First-principles data

When Ga_Si in Cu2O3Si (Cmc21) (1 out of 6) is calculated with HLE16, the net spin moment of the cell is 1 μB and the largest spin moment on one atom is 0.103 μB.
When V_O× (site 3 of 4) in BaBiLaNiO6 (Cm) (30-atom host supercell) is calculated with PBEsol (remark: doubtful: the cells may be in different spin or electronic states, so their differences needn't come from the stated change), the net spin moment of the cell is 1.986 μB.
We ran r²SCAN+D3(BJ) on a neutral Al vacancy in CuAlF6 (R-3) (32-atom cell) and found that its net spin moment of the cell is 5 μB and its largest spin moment on one atom is 1.207 μB.
When Se_N (site 3 of 3) in alpha-triphosphorus pentanitride (C2/c) (1 out of 30) is calculated with r²SCAN, the net spin moment of the cell is 1 μB and the largest spin moment on one atom is 0.097 μB.
We ran r²SCAN on Cl substituting for O (next to 1 H and 1 Se) in KHSeO3 (P-1) (1 in 12) and found that its net spin moment of the cell is 1 μB and its largest spin moment on one atom is 0.247 μB.
We ran SCAN+rVV10 on Mn_W in h-tungsten(VI) oxide (P6/mmm) (16.7% Mn-doped) (remark: doubtful: the moment doesn't fit the electron count, so bands are partly filled on this k-mesh) and found that its net spin moment of the cell is 4.778 μB and its largest spin moment on one atom is 2.452 μB.
We ran r²SCAN on Lu substituting for Ba (6-fold site) in palmierite-type Ba3Nb2O8 (R-3m) (1 in 12) (remark: doubtful) and found that its net spin moment of the cell is 0.455 μB and its largest spin moment on one atom is 0.018 μB.
We ran PBEsol+D3 on V_H× in HInS (P-1) (24-atom host supercell) and found that its net spin moment of the cell is 1 μB and its largest spin moment on one atom is 0.916 μB.
We ran r²SCAN+D4 on N_O (2-fold site) in CuO3S (C2/m) (1 out of 18) and found that its net spin moment of the cell is 1 μB and its largest spin moment on one atom is 0.622 μB.
We ran PBEsol on Sb_Se (next to 3 Mg and 1 Zn) in CdMg2Se5Zn2 (Imm2) (2.86% Sb-doped) and found that its net spin moment of the cell is 1 μB and its largest spin moment on one atom is 0.260 μB.
We ran PBEsol on Pd_Be in B3 beryllium telluride (1 out of 27) (remark: doubtful: the moment doesn't fit the electron count, so bands are partly filled on this k-mesh) and found that its net spin moment of the cell is 0.750 μB and its largest spin moment on one atom is 0.201 μB.
When Lu_Ba in K2NiF4-type Ba2O4Zr (1 out of 10) is calculated with PBEsol (remark: doubtful), the net spin moment of the cell is 0.101 μB and the largest spin moment on one atom is 0.008 μB.